{"compound": "Co4AgCuNa2O8", "space_group": "P-1", "method": "PW91", "remark": "doubtful: it includes the strain energy of another functional's geometry", "NaAgCo2O4–NaCuCo2O4 mixing energy (C2/m endmembers as reference) [meV/atom]": 9.366}